DFT results

Hg2SnSiP4 (I-4) / r²SCAN / max. principal κL (300 K, BTE, r2SCAN): 1.99 W/m·K
Be9Sb2SiTe8 (P-4m2) / r2SCAN+rVV10 / max. principal κL (300 K, BTE, r2SCAN): 44.87 W/m·K / κL enhancement of the isotopically pure crystal over natural abundance at room temperature in r2SCAN with van der Waals interactions: 56.0 %
ThCoSb (F-43m), temperature: 300 / r²SCAN / max. principal κL (300 K, BTE, r2SCAN): 4.26 W/m·K / average LTC at room temperature excluding isotope scattering, from r2SCAN Boltzmann transport calculations: 4.28 W/m·K / four-phonon (4ph) share of scattering among the phonons responsible for heat transport at room temperature from the Peierls–Boltzmann equation in r2SCAN: 13.0 % / Λ at κ_cum/κL = 0.5 (r2SCAN phonon BTE, 300 K): 10.9 nm / κL along a at room temperature (BTE, r2SCAN): 4.26 W/m·K / lattice contribution to the thermal conductivity along b at room temperature (Boltzmann transport, r2SCAN meta-GGA): 4.26 W/m·K
Zn3BeS4 (P-43m), temperature: 300 / r²SCAN / max. principal κL (300 K, BTE, r2SCAN): 18.03 W/m·K / average LTC at room temperature excluding isotope scattering, from r2SCAN Boltzmann transport calculations: 19.40 W/m·K / four-phonon (4ph) share of scattering among the phonons responsible for heat transport at room temperature from the Peierls–Boltzmann equation in r2SCAN: 8.9 % / Λ at κ_cum/κL = 0.5 (r2SCAN phonon BTE, 300 K): 160.6 nm / κL along a at room temperature (BTE, r2SCAN): 18.03 W/m·K / lattice contribution to the thermal conductivity along b at room temperature (Boltzmann transport, r2SCAN meta-GGA): 18.03 W/m·K
Ag3TaTe4 (P-43m), temperature: 300 / r2SCAN+rVV10 / max. principal κL (300 K, BTE, r2SCAN): 2.20 W/m·K / average LTC at room temperature excluding isotope scattering, from r2SCAN Boltzmann transport calculations: 2.21 W/m·K / four-phonon (4ph) share of scattering among the phonons responsible for heat transport at room temperature from the Peierls–Boltzmann equation in r2SCAN: 34.1 % / Λ at κ_cum/κL = 0.5 (r2SCAN phonon BTE, 300 K): 83.7 nm / κL along a at room temperature (BTE, r2SCAN): 2.20 W/m·K / lattice contribution to the thermal conductivity along b at room temperature (Boltzmann transport, r2SCAN meta-GGA): 2.20 W/m·K
Mg2HgZnSb4 (P21), temperature: 300 / r²SCAN / max. principal κL (300 K, BTE, r2SCAN): 0.69 W/m·K / average LTC at room temperature excluding isotope scattering, from r2SCAN Boltzmann transport calculations: 0.64 W/m·K / four-phonon (4ph) share of scattering among the phonons responsible for heat transport at room temperature from the Peierls–Boltzmann equation in r2SCAN: 16.2 % / Λ at κ_cum/κL = 0.5 (r2SCAN phonon BTE, 300 K): 54.4 nm / κL along a at room temperature (BTE, r2SCAN): 0.66 W/m·K / lattice contribution to the thermal conductivity along b at room temperature (Boltzmann transport, r2SCAN meta-GGA): 0.63 W/m·K
ordered GeTe0.25Se0.75 (R3m) / r2SCAN+rVV10 / max. principal κL (300 K, BTE, r2SCAN): 2.45 W/m·K
ReOs2GaGe4 (Pnn2), temperature: 300 / r²SCAN / max. principal κL (300 K, BTE, r2SCAN): 2.45 W/m·K / average LTC at room temperature excluding isotope scattering, from r2SCAN Boltzmann transport calculations: 2.12 W/m·K / four-phonon (4ph) share of scattering among the phonons responsible for heat transport at room temperature from the Peierls–Boltzmann equation in r2SCAN: 6.8 % / Λ at κ_cum/κL = 0.5 (r2SCAN phonon BTE, 300 K): 25.5 nm / κL along a at room temperature (BTE, r2SCAN): 2.21 W/m·K / lattice contribution to the thermal conductivity along b at room temperature (Boltzmann transport, r2SCAN meta-GGA): 2.45 W/m·K